DFT results

Task: estimate the DFT-r2SCAN result for the (101) surface plane of B2 Os1 Y1 in Pnma.
Answer: specific surface energy 1.91 J m⁻²

Task: estimate the r2SCAN+rVV10 result for the (11-1) surface plane of sylvanite AgAuTe4.
Answer: specific surface energy 0.47 J m⁻²

Task: estimate the DFT-r2SCAN result for the (101) surface plane of B1 La1 O6 W1 in P21.
Answer: specific surface energy 0.83 J m⁻²

Q: What does DFT-r2SCAN give for the (11-1) surface plane of C2 Nb2 Ti1 in C2/c?
A: The specific surface energy is 2.32 J m⁻².

Task: estimate the DFT-r2SCAN result for the (130) surface plane of Al10 Re2 Th1 in Cmcm.
Answer: specific surface energy 1.66 J m⁻²

Task: estimate the DFT-r2SCAN result for the (153) surface of Ba6Ag2Zn in Fmmm.
Answer: specific surface energy 0.42 J m⁻²

Task: estimate the r2SCAN+rVV10 result for the (101) surface plane of Au1 Cu1 Mg1 Si1 Te4 in I-4 (remark: perhaps lowered by a distortion).
Answer: specific surface energy 0.42 J m⁻²

Q: What does r2SCAN+rVV10 give for the (21-34) surface of Bi3ScS6 in R-3?
A: The specific surface energy is 0.47 J m⁻².

Task: estimate the r2SCAN+rVV10 result for the (20-1) surface plane of S1 Se1 Tl1 in C2.
Answer: specific surface energy 0.32 J m⁻²

Q: What does DFT-r2SCAN give for the (0001) surface plane of Cs3 Nd1 O8 P2 in P-3m1 (remark: may be polar)?
A: The specific surface energy is 0.68 J m⁻².

Task: estimate the r2SCAN+rVV10 result for the (103) surface plane of B2 Ge1 V5 in I4/mcm.
Answer: specific surface energy 3.44 J m⁻²

Q: What does DFT-r2SCAN give for the (111) surface of Co2TiSi in Fm-3m?
A: The specific surface energy is 2.75 J m⁻².

Task: estimate the DFT-r2SCAN result for the (211) surface plane of antifluorite Rb2Te.
Answer: specific surface energy 0.25 J m⁻²

Task: estimate the DFT-r2SCAN result for the (011) surface of BaSmCuS3 in Cmcm.
Answer: specific surface energy 0.57 J m⁻²

Q: What does DFT-r2SCAN give for the (112) surface plane of Cu1 Li1 Sr1 in Pnma?
A: The specific surface energy is 0.57 J m⁻².

Task: estimate the DFT-r2SCAN result for the (331) surface plane of In1 Nb1 O3 in Fd-3m.
Answer: specific surface energy 0.81 J m⁻²

Q: What does r2SCAN+U give for the (011) surface plane of Ca2 Ni1 O6 Te1 in P21/c (remark: may be polar)?
A: The specific surface energy is 1.90 J m⁻².

Q: What does DFT-r2SCAN give for the (01-18) surface of Ti3MoC4 in R-3m?
A: The specific surface energy is 1.55 J m⁻².

Q: What does DFT-r2SCAN give for the (101) surface plane of aragonite-type SrCO3?
A: The specific surface energy is 0.53 J m⁻².

Task: estimate the DFT-r2SCAN result for the (310) surface plane of Co1 Sb2 Ti5 in I4/mcm.
Answer: specific surface energy 1.40 J m⁻²

Q: What does r2SCAN+rVV10 give for the (001) surface of Rb4HfS4 in I-42m?
A: The specific surface energy is 0.22 J m⁻².

Task: estimate the DFT-r2SCAN result for the (021) surface plane of Cu2 In3 La3 in Cmcm (remark: perhaps lowered by a distortion).
Answer: specific surface energy 0.92 J m⁻²

Task: estimate the DFT-r2SCAN result for the (100) surface plane of Be2 Se3 Zn1 in Imm2.
Answer: specific surface energy 0.48 J m⁻²

Task: estimate the r2SCAN+rVV10 result for the (221) surface plane of As1 Hg1 I6 Rb2 in Fm-3m.
Answer: specific surface energy 0.18 J m⁻²